Simulation summary

Zr$_{3}$NiO (space group Cmcm), r2SCAN-optimized geometry with lattice parameters a < c < b; PBEsol + Boltzmann transport with a constant relaxation time (remark: the same calculation in r2SCAN missed its lab check on Hall coefficients for a constant mean free path; a component's sign depends on the scattering that is assumed); ordinary weak-field Hall coefficient at 295 K (negative if electron-like) (field along a) -1.43 ×10⁻¹⁰ m³/C; ordinary weak-field Hall coefficient at 295 K (negative if electron-like) (field along b) -1.43 ×10⁻¹⁰ m³/C; ordinary weak-field Hall coefficient at 295 K (negative if electron-like) (field along c) -0.342 ×10⁻¹⁰ m³/C; ordinary weak-field Hall coefficient at 295 K (negative if electron-like) (averaged over directions) -1.07 ×10⁻¹⁰ m³/C
Lu$_{5}$Tl$_{3}$ (space group P6$_{3}$/mcm), at the r2SCAN equilibrium geometry; HSE06 + Boltzmann transport with a constant mean free path (remark: the same calculation in r2SCAN missed its lab check; the mean Hall coefficient's sign depends on the scattering that is assumed); ordinary weak-field Hall coefficient at 295 K (negative if electron-like) (field along a) 3.36 ×10⁻¹⁰ m³/C; ordinary weak-field Hall coefficient at 295 K (negative if electron-like) (field along c) -6.12 ×10⁻¹⁰ m³/C; ordinary weak-field Hall coefficient at 295 K (negative if electron-like) (averaged over directions) 0.198 ×10⁻¹⁰ m³/C
Mo2IrB2 (space group Pnnm), r2SCAN structure, axes c < a < b; HSE06 + Boltzmann transport with a constant relaxation time (remark: the same calculation in r2SCAN missed its lab check on Hall coefficients for a constant mean free path; the mean Hall coefficient's sign depends on the scattering that is assumed); ordinary weak-field Hall coefficient at 295 K (negative if electron-like) (field along a) -3.27 ×10⁻¹⁰ m³/C; ordinary weak-field Hall coefficient at 295 K (negative if electron-like) (field along b) -4.88 ×10⁻¹⁰ m³/C; ordinary weak-field Hall coefficient at 295 K (negative if electron-like) (field along c) 2.22 ×10⁻¹⁰ m³/C; ordinary weak-field Hall coefficient at 295 K (negative if electron-like) (averaged over directions) -1.98 ×10⁻¹⁰ m³/C
B2 ZrOs; PBEsol + Boltzmann transport with electron-phonon scattering (remark: the same calculation in r2SCAN missed its lab check on Hall coefficients for a constant mean free path); ordinary weak-field Hall coefficient at 295 K (negative if electron-like) 9.87 ×10⁻¹⁰ m³/C; phonon-limited Hall mobility at 295 K 250 cm²/(V s)
BaZnSn (space group P63/mmc), r2SCAN structure; PBEsol + Boltzmann transport with a constant relaxation time (remark: the same calculation in r2SCAN missed its lab check on Hall coefficients for a constant mean free path; the mean Hall coefficient's sign depends on the scattering that is assumed; so anisotropic that a polycrystal's value can lie far from the mean); ordinary weak-field Hall coefficient at 295 K (negative if electron-like) (field along a) 11.0 ×10⁻¹⁰ m³/C; ordinary weak-field Hall coefficient at 295 K (negative if electron-like) (field along c) 104 ×10⁻¹⁰ m³/C; ordinary weak-field Hall coefficient at 295 K (negative if electron-like) (averaged over directions) 42.0 ×10⁻¹⁰ m³/C
ThCr2Si2-type SrCo2Si2 (space group I4/mmm), r2SCAN structure; PBEsol + Boltzmann transport with a constant relaxation time (remark: the same calculation in r2SCAN missed its lab check on Hall coefficients for a constant mean free path; the mean Hall coefficient's sign depends on the scattering that is assumed); ordinary weak-field Hall coefficient at 295 K (negative if electron-like) (field along a) 4.11 ×10⁻¹⁰ m³/C; ordinary weak-field Hall coefficient at 295 K (negative if electron-like) (field along c) -2.28 ×10⁻¹⁰ m³/C; ordinary weak-field Hall coefficient at 295 K (negative if electron-like) (averaged over directions) 1.98 ×10⁻¹⁰ m³/C
theta-CuGa$_{2}$ (space group P4/mmm), at the r2SCAN equilibrium geometry; HSE06 + Boltzmann transport with a constant relaxation time (remark: the same calculation in r2SCAN missed its lab check on Hall coefficients for a constant mean free path; a component's sign depends on the scattering that is assumed); ordinary weak-field Hall coefficient at 295 K (negative if electron-like) (field along a) -0.681 ×10⁻¹⁰ m³/C; ordinary weak-field Hall coefficient at 295 K (negative if electron-like) (field along c) 0.148 ×10⁻¹⁰ m³/C; ordinary weak-field Hall coefficient at 295 K (negative if electron-like) (averaged over directions) -0.405 ×10⁻¹⁰ m³/C
β-MgAgSb, at the r2SCAN equilibrium geometry; r2SCAN + Boltzmann transport with a constant mean free path (remark: this method missed its lab check; the bands' parts of the mean Hall coefficient nearly cancel, so unequal scattering could change even its sign); ordinary weak-field Hall coefficient at 295 K (negative if electron-like) (field along a) 13.5 ×10⁻¹⁰ m³/C; ordinary weak-field Hall coefficient at 295 K (negative if electron-like) (field along c) 4.78 ×10⁻¹⁰ m³/C; ordinary weak-field Hall coefficient at 295 K (negative if electron-like) (averaged over directions) 10.6 ×10⁻¹⁰ m³/C